First-principles data

At the GGA-PBEsol level, tetragonal Be2BaN2 in I4/mcm (temperature: 300) shows a τ_4ph⁻¹/τ_tot⁻¹ of heat-carrying modes (300 K, BTE, PBEsol) of 9 % and a phonon mean free path at 50% cumulative lattice thermal conductivity at 300 K (BTE, PBEsol) of 14.6 nm. According to GGA-PBEsol, tetragonal Th2CeO6 in I4/mmm (temperature: 300) has a τ_4ph⁻¹/τ_tot⁻¹ of heat-carrying modes (300 K, BTE, PBEsol) of 4 % and a phonon mean free path at 50% cumulative lattice thermal conductivity at 300 K (BTE, PBEsol) of 21.7 nm.